{"compound": "LaRh(010) (Cmcm) with a Ti2AlN(0001) (P6_3/mmc) overlayer", "method": "r²SCAN+rVV10", "work of separation [J/m²]": 2.79, "shortest distance across [Å]": 2.39, "contact potential [eV]": 2.02}
{"compound": "Hf2SnC MAX phase", "method": "r²SCAN+rVV10", "work of adhesion to MgO(001) by r2SCAN+rVV10 [J/m²]": 1.24}
{"compound": "MgGeAs2(110) (I-42d) with an Ag(110) (Fm-3m) overlayer", "method": "r²SCAN+rVV10", "shortest distance across [Å]": 2.56, "interface dipole [eV]": -0.523}
{"compound": "P63/mmc Ti3AlC2(0001) on Pnma YAlO3(001), fit 2", "method": "r²SCAN+rVV10", "shortest distance across [Å]": 1.99, "interface dipole [eV]": 1.60}
{"compound": "LiI(100) (Fm-3m) with a Bi2Se3(0001) (R-3m) overlayer, coincidence cell 2", "method": "r²SCAN+rVV10", "work of separation [J/m²]": 0.197, "shortest distance across [Å]": 3.63, "interface dipole [eV]": 0.129}
{"compound": "GaAs(100) (F-43m) with a GeTe(100) (Fm-3m) overlayer, coincidence cell 2", "method": "r²SCAN+rVV10", "work of separation [J/m²]": 0.989, "shortest distance across [Å]": 2.45, "interface dipole [eV]": -0.514}
{"compound": "Pm-3m HoMg(110) on F-43m SiGe(110)", "method": "r²SCAN+rVV10", "remark": "this method failed a lab check: work of separation", "work of separation [J/m²]": 2.89}
{"compound": "CdAs2(100) (I4_122) with a Cd(0001) (P6_3/mmc) overlayer", "method": "r²SCAN+rVV10", "shortest distance across [Å]": 2.71, "interface dipole [eV]": 0.357}